| Formula | Symmetry | Case | Theory | Remark | Result |
|---|---|---|---|---|---|
| Zr2PdNiCu2Ga2 | P-4m2 | neutral vacant copper site (Va_Cu) (14-fold site), calculated in a cell of 32 atoms | GGA-PBEsol | - | density of states within about 0.4 eV of the Fermi level 0.468 states/eV per atom |
| Sc3Fe4Ge2Si2 | Immm | - | HSE12s | not the ground state | density of states within about 0.4 eV of the Fermi level 0.316 states/eV per atom; spin polarisation near the Fermi level -31.35 %; largest spin moment on one atom 3.262 μB |
| Li2CuAs | P-3m1 | neutral Cu vacancy, 32-atom cell | HSE | - | density of states within about 0.4 eV of the Fermi level 0.087 states/eV per atom |
| PdNb2Te5Se | Cm | - | HSE | - | density of states within about 0.4 eV of the Fermi level 0.196 states/eV per atom |
| Ag4SnBi | F-43m | - | GGA-PBEsol | - | density of states within about 0.4 eV of the Fermi level 0.319 states/eV per atom |
| RuCu3Zn4 | P4/mmm | neutral vacant zinc site (Va_Zn), calculated in a cell of 32 atoms | HISS | - | density of states within about 0.4 eV of the Fermi level 0.244 states/eV per atom |
| Ti3NSe | Cmcm | bromine substituting for selenium (Br_Se), 1-in-6 replacement | r²SCAN | - | density of states within about 0.4 eV of the Fermi level 0.607 states/eV per atom |
| Ca2Rh2SnSiN2 | P21/m | - | HSE03 | - | density of states within about 0.4 eV of the Fermi level 0.169 states/eV per atom |
| Fe2ZnGa | P4/mmm | neutral vacant zinc site (Va_Zn), calculated in a cell of 32 atoms | r²SCAN | - | density of states within about 0.4 eV of the Fermi level 0.534 states/eV per atom; spin polarisation near the Fermi level -36.02 %; net spin moment of the cell 40.73 μB; largest spin moment on one atom 2.736 μB |
| Sc3Hf5N8 | R-3m | - | OFR2 | - | density of states within about 0.4 eV of the Fermi level 0.256 states/eV per atom |
| LaNiSiN | P4/nmm | - | SCAN+rVV10 | - | density of states within about 0.4 eV of the Fermi level 0.434 states/eV per atom |
| Ti5Ru6Sb | Immm | - | r²SCAN | - | density of states within about 0.4 eV of the Fermi level 0.571 states/eV per atom |
| Hf5C4O | C2/m | - | GGA-PBEsol | - | density of states within about 0.4 eV of the Fermi level 0.208 states/eV per atom |
| Mg2ScGe | P4/mmm | - | TM | - | density of states within about 0.4 eV of the Fermi level 0.364 states/eV per atom |
| ScHf2ZrN4 | P2/m | sulfur substituting for nitrogen (S_N) (next to 3 Hf, 1 Sc and 2 Zr), 1-in-16 replacement | HSE | - | density of states within about 0.4 eV of the Fermi level 0.238 states/eV per atom |
| V9Te8 | P1 | - | GGA-PBEsol | - | density of states within about 0.4 eV of the Fermi level 0.729 states/eV per atom |
| Ge4Si11C | Cm | - | GFN1-xTB (tight binding) | - | density of states within about 0.4 eV of the Fermi level 0.106 states/eV per atom |
| PtNi2Cu5 | Pbam | - | MS-PBEl | - | density of states within about 0.4 eV of the Fermi level 0.765 states/eV per atom |
| Ti2RuB2 | P4/mbm | neutral vacant titanium site (Va_Ti), calculated in a cell of 30 atoms | r²SCAN+SOC | - | density of states within about 0.4 eV of the Fermi level 0.311 states/eV per atom |
| NiAl5 | I4/mcm | neutral vacant nickel site (Va_Ni), calculated in a cell of 48 atoms | TPSS | - | density of states within about 0.4 eV of the Fermi level 0.311 states/eV per atom |
| Mg2CoIrSn2 | P-4m2 | - | r²SCAN | - | density of states within about 0.4 eV of the Fermi level 0.448 states/eV per atom; shear modulus (Hill average) 36.71 GPa; Young's modulus (Hill average) 96.67 GPa; energy of mixing from MgCoSn and MgIrSn in the P4/nmm structure 8.348 meV/atom; Poisson's ratio (Hill average) 0.317 |
| ScFeCo2Sb2 | Pmn21 | - | BEEF-vdW | - | density of states within about 0.4 eV of the Fermi level 0.500 states/eV per atom; spin polarisation near the Fermi level 39.95 %; largest spin moment on one atom 2.697 μB |
| NiCuSn4 | P4/mmm | cadmium substituting for tin (Cd_Sn), 1-in-16 replacement | GGA-PBEsol | - | density of states within about 0.4 eV of the Fermi level 0.398 states/eV per atom |
| fluorite-type PtSn2 | - | lead substituting for tin (Pb_Sn), 1-in-16 replacement | GGA-PBEsol | - | density of states within about 0.4 eV of the Fermi level 0.366 states/eV per atom |